Crystal; Case; Theory; Largest angle subtended at Ru by C and O [degrees]
gaseous Ru(CO)3(thf)⁻; doublet, anion of: tricarbonyl(tetrahydrofuran)ruthenium; ωB97X-D3(BJ); 115